reaction Ir(cod)(Cp)* → Ir(Cp)* + cod* on Ir(211) precovered with 7.7 CO per nm², 1.82 nm² cell, cod: 1,5-cyclooctadiene by harmonic transition-state theory on optB88-vdW//rev-vdW-DF2 (remark: the same calculation in rev-vdW-DF2 missed its lab check on clean surfaces' barriers; the barrier may be too high, as the path starts above the reactants' lowest state; no saddle was found on the path; may be too fast, as any rise to the separated fragments isn't counted) -> log10 k$_f$(200 °C) in s⁻¹ -48.7, log10 k$_f$(300 °C) in s⁻¹ -37.7, log10 k$_f$(400 °C) in s⁻¹ -30.0, log10 of the reactive sticking probability at 300 °C, assuming no blocking by the layer -40.7
reaction MoCp(CO)2(NO)* → MoCp(CO)2* + NO* on Mo(321) precovered with 10.8 NH per nm², slab area 1.67 × 10⁻¹⁴ cm² per cell by harmonic transition-state theory on rev-vdW-DF2 (remark: this method missed its lab check on clean surfaces' barriers; the surface itself rearranges; an adsorbed state may be short-lived; it may split as it lands; the barrier may be far too high, as the path may not begin at the reactant's lowest pose; only an estimate, as no saddle converged; may be too fast, as any rise to the separated fragments isn't counted) -> log10 k$_f$(200 °C) in s⁻¹ 2.2, log10 k$_f$(300 °C) in s⁻¹ 3.6, log10 k$_f$(400 °C) in s⁻¹ 4.5
Rh(CH$_2$CHCH$_2$)(CO)$_2$* + O* → Rh(CH$_2$CHCH)(CO)$_2$* + OH* on Rh(111) predosed to 7.9 O per nm², slab area 1.01 × 10⁻¹⁴ cm² per cell by harmonic transition-state theory on RPBE//rev-vdW-DF2 (remark: the layer rearranges into a higher form than its reference, and a lower one may exist; the search may have missed a lower arrangement of the layer; may be too fast, as any rise to the separated fragments isn't counted) -> common logarithm of the rate constant of the forward reaction in s⁻¹ per site, at 200 °C and unit coverages -3.9, common logarithm of the rate constant of the forward reaction in s⁻¹ per site, at 300 °C and unit coverages -0.9, common logarithm of the rate constant of the forward reaction in s⁻¹ per site, at 400 °C and unit coverages 1.2
the reaction Ru(acac)2(CO)2* → Ru(CH3C(O)CHC(CH2)O)(acac)(CO)2* + H* on Ru(0001) precovered with 3.8 NH per nm², 1.59 nm² cell, acac: acetylacetonate by harmonic transition-state theory on RPBE//rev-vdW-DF2 (remark: may be too fast, as any rise to the separated fragments isn't counted; the reactant is unbound in this method, so this means little) -> log10 k$_f$(200 °C) in s⁻¹ 12.7, log10 k$_f$(300 °C) in s⁻¹ 12.9, log10 k$_f$(400 °C) in s⁻¹ 13.0